{"formula": "atomic N adsorbed on AlN(0001), with OH on three in four of the top Al atoms and H2O on the rest", "case": "coverage 1.00 per nm², reacted: NH (with H from the surface, on O)", "xc": "RPBE-D3//r2SCAN+rVV10", "remark": "not checked against measurements; the slab has an unscreened polarization field; the surface is metastable, as it has a lower form; other products may be lower", "reaction energy for chemisorption from the gas, with reaction at the surface (negative = exothermic) [eV]": -1.96}
{"formula": "C₂H₄ adsorbed on Cl-terminated Ge(100)-(2×1) with one Cl per dimer atom", "case": "coverage 0.78 per nm², reacted: 2 of its C on 1 Ge, inserted into a surface bond, and in the surface 1 Ge-Ge bond opened", "xc": "rev-vdW-DF2//r2SCAN+rVV10", "remark": "not checked against measurements; other products may be lower", "reaction energy for chemisorption from the gas, with reaction at the surface (negative = exothermic) [eV]": -0.56}
{"formula": "CH3CH2SH on clean Ni(100)", "case": "coverage 1.04 per nm², reacted: split into C2H5S (on Ni) and H (on Ni), 1 S-H bond opened", "xc": "r2SCAN+rVV10", "remark": "this method missed its lab check; other products may be lower", "reaction energy for chemisorption from the gas, with reaction at the surface (negative = exothermic) [eV]": -3.50}
{"formula": "Br₂ adsorbate on a bare m-HfO₂(1̄11) slab", "case": "coverage 0.76 per nm², reacted: split into Br (on Hf) and Br (on O), 1 Br-Br bond opened", "xc": "RPBE-D3//r2SCAN+rVV10", "remark": "not checked against measurements; other products may be lower", "reaction energy for chemisorption from the gas, with reaction at the surface (negative = exothermic) [eV]": -0.71}